Calculated properties

PBEsol predicts that Sc4TiNbIn6 [I4/mmm, No. 139] (remark: doubtful: two programs disagree under PBEsol) has a density of states within about 0.4 eV of the Fermi level of 0.684 states/eV per atom.
PBEsol gives AuCrO2 [R-3m, No. 166] (remark: not the ground state) a largest spin moment on one atom of 2.522 μB.
PBEsol gives Mo2RhNi [Pmmm, No. 47] a density of states within about 0.2 eV of the Fermi level of 0.807 states/eV per atom, a mean Fermi velocity of 3.483 10⁵ m/s, a shear modulus (Hill average) of 128.5 GPa, a Young's modulus (Hill average) of 334.1 GPa, a Drude plasma energy (mean over directions) of 5.607 eV and a resistivity times mean free path, ρλ (mean over directions) of 8.215 10⁻¹⁶ Ω m².
B3LYP predicts that Au2ZnGeTe2Se2 [P1, No. 1] has a calculated smallest direct gap of 2.304 eV.